DFT results

K2La2O10Ti3 [I4/mmm, No. 139], conduction-band electrons; r2SCAN + SOC; highest power factor over relaxation time (with a coefficient of at least 100 microvolt per K, 600 K): 7.6 ×10¹⁰ W/(m K² s); highest power factor over relaxation time (with a coefficient of at least 100 microvolt per K, 900 K): 12 ×10¹⁰ W/(m K² s)